Experimentally, unstrained Ag2ZnSiS4 (monoclinic, Pc) has a band gap of 3.28 eV (direct). We ran r²SCAN+D4 on Ag2ZnSiS4 (Pmn2_1) (+1% biaxial strain in the (001) plane) and found that its computed band-gap energy is 1.82 eV. We ran DFT (LDA) on Ca2Au (Cmce) and found that its computed band-gap energy is 0.00 eV.